DFT results

r2SCAN gives AlHf2VO8 (I-4, tetragonal) (remark: doubtful: it includes the strain energy of another functional's geometry) an energy of formation of -3.36 eV per atom.